La_Si near the interface of SiO2 with the polar (0001) and (000-1) faces of 4H-SiC, within the 4H-SiC layer, 0.9 Å from its C-polar (000-1) face adjoining SiO2 at interface 2, site bonded to 4 C by r²SCAN (remark: one site in one model; includes a wider rearrangement of the stack; not converged with the cell's size; its depth differs with its charge) -> effective Hubbard correlation energy U of the defect at charge -2 -2.33 eV